DFT results

compound	case	theory	remark	result
amorphous In-Ga-O with In:Ga = 1:5	Ga atom (bonded to 4 O at 1.83 to 1.94 Å), defect-free, quenched sample 5	r2SCAN	such values missed their lab check; a learned potential made the glass	⁷¹Ga quadrupole coupling constant (C_Q) 19.6 MHz; η (EFG) 0.83
amorphous Ga-Zn-O with Ga:Zn = 5:1	Ga atom (bonded to 4 O; 3.81 Å from the defect) at an O vacancy with one H 2.0 Å away (charge -1; as H on metal; the missing O was bonded to 3 Ga; the metals nearest to the vacant site are Ga at 1.2 Å, Ga at 1.5 Å, Ga at 2.9 Å, Ga at 3.3 Å and Ga at 3.5 Å)	HSE06 on r2SCAN geometries	such values missed their lab check; a learned potential made the glass; metals trap two of the electrons; includes a lasting rearrangement of the glass	⁷¹Ga quadrupole coupling constant (C_Q) 12.8 MHz
amorphous Ga2O3	Ga atom (bonded to 5 O at 1.88 to 1.97 Å), defect-free, quenched sample 5	HSE06 on r2SCAN geometries	such values missed their lab check; a learned potential made the glass	⁷¹Ga quadrupole coupling constant (C_Q) 14.6 MHz